rev-vdW-DF2 predicts that a Li-for-Ge substitution (Li_Ge) in alpha-GeS (25% Li doping) has a calculated E_LUMO − E_HOMO of 0.000 eV.
DFT (r2SCAN) predicts that ordered Ta0.5Nb0.5P [Pc, no. 7] has a formation enthalpy of -1.06 eV atom⁻¹.
PBE+D3(BJ) gives the GeSiN2O(010) surface [Cm, no. 8] (4.5 Å thick) (remark: doubtful: it includes the strain energy of another functional's geometry) a surface energy of 2.20 J/m².
SevenNet-l3i5+D3(BJ) (machine-learned potential) predicts that a neutral F interstitial defect (F_i) in HfZnO3 [R32, no. 155] (vs. pure elements, 40 atoms/cell) has a defect formation enthalpy ΔHf of -0.81 eV.
DFT-PBE predicts that the CdGeN2(11-20) surface [R3m, no. 160] (8.4 Å thick) has a surface energy of 0.54 J/m².
DFT-PBE gives the (110) surface of YCu [Pm-3m] (14.8 Å film) a surface energy of 1.05 J/m².
DFT (LDA) gives a slab model of the (0001) surface of LiHg3 (ca. 7 Å thick, outermost mercury exchanged for copper) (remark: doubtful) a D(E) averaged from about 0.2 eV below to about 0.2 eV above EF of 0.317 states/eV per atom.
DFT-PBE predicts that PtPdSi2 [Pmn21, no. 31] has a D(E) averaged from about 0.2 eV below to about 0.2 eV above EF of 0.242 states/eV per atom.